Calculated properties

H interstitial (H_i) near the interface, o-HfO2(100) on a-Al2O3 (site in a-Al2O3 at 3.5 Å from interface no. 1, bound to 1 O in the +1 state and to 2 Al in the -1 state) was studied in DFT-HSE06 (remark: one site in one model; a metastable level; its depth differs with its charge; this method missed its lab check; includes rebonding), where its unrelaxed 0 → +1 transition level above the valence band of orthorhombic HfO2 equals 0.57 eV, its reorganization energy in the final charge state, q = 0 → +1 equals 5.20 eV and its 1D configuration coordinate offset ΔQ, charge states +1/0 equals 8.2 amu^½ Å.